DFT results

titanium dioxide-II (100) surface, t_film = 6.9 Å by DFT (LDA) -> ionization potential (IP) 7.99 eV [measured: TiO2 (anatase, I41/amd): ionisation energy 7.3 eV (valence band maximum relative to vacuum)]
In₂AlSb₃ (100) surface (I4̄m2), t_film = 6.9 Å by DFT (LDA) -> ionization potential (IP) 4.76 eV
W₂Se₃S (Cm), 2D sheet, thickness 1 layer by DFT (LDA) -> ionization potential (IP) 5.51 eV
YAgTe₂ (100) surface (P4̄2₁m), t_film = 10.4 Å by DFT (r2SCAN) -> ionization potential (IP) 5.44 eV
Mg₂CdHg₂S₅ (100) surface (I4̄m2), t_film = 8.2 Å by PBE+D3 (remark: doubtful: the cells may differ in a second way, such as a distortion that only some of them made, so their differences needn't come from the stated change) -> ionization potential (IP) 5.74 eV
Be₃ZnSTeSe₂ (010) surface (Cm), t_film = 3.8 Å by DFT (LDA) -> ionization potential (IP) 5.49 eV
zinc-blende boron phosphide (110) surface (F4̄3m), t_film = 19.2 Å by DFT-PBEsol -> ionization potential (IP) 5.47 eV
Pb₂SnS₂Te (112̄0) surface (P3m1), t_film = 8.7 Å by DFT-PBE -> ionization potential (IP) 4.44 eV
Mg₂SSe (112̄0) surface (R3m), t_film = 6.1 Å by DFT-PBE -> ionization potential (IP) 6.14 eV
B₆N₃AsP₂ (101̄0) surface (P31m), t_film = 13.0 Å by DFT-PBE -> ionization potential (IP) 4.15 eV
SnSiC₂ (110) surface (I4̄2d), t_film = 6.7 Å by rev-vdW-DF2 -> ionization potential (IP) 5.27 eV
cubic palladium diselenide (001) surface, t_film = 6.3 Å by DFT (r2SCAN) -> ionization potential (IP) 5.31 eV
2H beta-gallium selenide, 2D sheet, 2-layer by HSE06@PBE -> ionization potential (IP) 5.86 eV [measured: GaSe (phase not stated): ionisation energy 5.4 eV]
vacancy-ordered double perovskite cesium hexabromoplatinate (110) surface, t_film = 11.3 Å by DFT-PBEsol -> ionization potential (IP) 6.30 eV
TiSSe, 2D sheet by DFT (LDA) (remark: doubtful) -> ionization potential (IP) 6.39 eV
CdCl2 (R-3m), sheet, 4 layers by LAK -> ionization potential (IP) 8.46 eV
GaAl2N3 (P-3m1), (11-20) surface, 8.7 Å film by DFT (LDA) -> ionization potential (IP) 4.96 eV
rhombohedral antimony telluride (R3̄m), 2D sheet, thickness 1 layer by PBE+D3(BJ) -> ionization potential (IP) 4.89 eV
ScAlN₂ (010) surface (C2/m), t_film = 4.5 Å by PW91 -> ionization potential (IP) 3.82 eV
tetragonal zirconia (100) surface, t_film = 5.3 Å by DFT-PBE -> ionization potential (IP) 4.51 eV
Ga₂TeSe, Va_Se× defect in a sheet, cell size N_atoms = 36 by PBE+D3(BJ) (remark: doubtful) -> ionization potential (IP) 4.83 eV
MnCrAl₂O₄Cl₄ (Fmm2), 2D sheet, thickness 1 layer by r2SCAN+rVV10 (remark: doubtful) -> ionization potential (IP) 6.60 eV
tetragonal LaVO4 (I41/amd), (110) surface, 10.5 Å film by hybrid DFT (HSE06) -> ionization potential (IP) 8.17 eV
Pb2Sn2SO3, sheet by HSE06@PBE -> ionization potential (IP) 5.11 eV